the surface reaction MoF₆* + SiCl₃* ⟶ MoF₅* + SiCl₃F* on the Si-terminated Mo₃Si(110) slab was studied in RPBE//rev-vdW-DF2 (remark: the saddle is only one stage's, and another may be higher; DFT didn't follow the whole path), where its activation energy E_a (reference: reactants adsorbed separately) equals 1.74 eV. Within RPBE//rev-vdW-DF2, the reaction CH₃CCH₂* + O* → CH₃CCH* + OH* on the Mo(110) surface (remark: a lower path, on which other bonds change too, may exist) is found to have an activation energy E_a (reference: reactants adsorbed separately) of 1.24 eV. the reaction Rh(C2H4)2(Cp)* + H* → Rh(C2H4)2* + CpH* on Rh(111) precovered with 5.1 H per nm² (slab cell with a surface area of 1.57 nm²) was studied in rev-vdW-DF2 (remark: this method missed its lab check on clean surfaces' barriers; the barrier may be too low, as DFT didn't follow the whole path; DFT didn't follow the whole path), where its activation energy E_a (reference: reactants adsorbed separately) equals 1.04 eV. the elementary step cyclo[CCH(O)CH₂CH₂CHCH]* + O* -> cyclo[CCH(O)CH₂CHCHCH]* + OH* on the Ru(10-11) surface was studied in rev-vdW-DF2 (remark: this method missed its lab check), where its activation energy E_a (reference: reactants adsorbed separately) equals 1.45 eV. the reaction CH2CCCH2CHC* + O* → CH2CCCHCHC* + OH* on Ir(211) was studied in optB88-vdW//rev-vdW-DF2 (remark: the same calculation in rev-vdW-DF2 missed its lab check), where its activation energy E_a (reference: reactants adsorbed separately) equals 1.29 eV. Within optB88-vdW//rev-vdW-DF2, the reaction BH₃* + Cl* → BH₂* + HCl* on the Cu(111) surface (remark: the same calculation in rev-vdW-DF2 missed its lab check) is found to have an activation energy E_a (reference: reactants adsorbed separately) of 1.65 eV.